ordered Sc0.75Al0.25N (I4/mmm) | DFT (PBE) | a: 4.456 Å | unit-cell parameter c: 8.773 Å
CdAl2Se4 (C2) | DFT (r2SCAN) | a: 8.232 Å | b lattice parameter: 10.76 Å | unit-cell parameter c: 5.822 Å | density ρ: 4.392 g/cc | mean NN distance: 2.436 Å | average distance d_avg from Al to the 4 nearest atoms: 2.399 Å; vs expt.: CdAl2Se4 (tetragonal, chalcopyrite type, I-4): density 4.54 g/cm³ (calculated from X-ray cell)
LiBeP (P4/nmm) | DFT (PBE) | a: 3.615 Å | unit-cell parameter c: 6.018 Å | density ρ: 1.982 g/cc | mean NN distance: 2.351 Å | average distance d_avg from Li to the 9 nearest atoms: 2.717 Å; vs expt.: a = 3.617, c = 6.032 Å (anti-PbFCl type), density 1.98 g/cm³ (anti-PbFCl type)
NbW3S4Se4 (Pm) | PBE+D3(BJ) | a: 5.636 Å | b lattice parameter: 3.253 Å | unit-cell parameter c: 12.33 Å
Mo3Ge2Si4 (C2/m) | DFT (PBE) | a: 12.63 Å | b lattice parameter: 3.258 Å | unit-cell parameter c: 7.999 Å | density ρ: 7.109 g/cc | mean NN distance: 2.608 Å | lattice parameter β (conventional cell): 129.3 degrees
ordered Sn0.25Ge0.125Si0.625 (Cmm2), As at the Si position (As(Si)) (site 3 of 3), site fraction 1/20 | DFT (PBEsol) | a: 8.064 Å | b lattice parameter: 8.178 Å | unit-cell parameter c: 5.750 Å | mean dopant-site bond length (CN = 4): 2.564 Å | volume change per atom: 0.487 %
Pt3TeSSe4 (Cm) | r2SCAN+D3(BJ) | a: 12.34 Å | b lattice parameter: 3.752 Å | unit-cell parameter c: 8.412 Å
rock-salt lead sulfide | DFT (LDA) | a: 5.840 Å | density ρ: 7.979 g/cc | mean NN distance: 2.920 Å | closest atom–atom distance: 2.920 Å; vs expt.: a = 5.936 Å (halite, 298 K), density 7.5973 g/cm³ (cubic)